Computed values

aqueous [CoF2(H2O)4]⁺, octahedral, singlet by ωB97M-V/SMD//B3LYP-D4 with no outer waters => WBI(Co–F) 0.40, cobalt–water Wiberg bond order (WBO) 0.34
CH$_{3}$ on (111)-oriented iridium with a preadsorbed MeCp density of 1.9 × 10¹⁴ cm⁻², A = 1.61 nm² by optB88-vdW//rev-vdW-DF2 (remark: the same calculation in rev-vdW-DF2 missed its lab check on clean surfaces; the clean surface's cell may differ in width) => weakening of adsorption relative to the clean surface (positive if weaker) -0.05 eV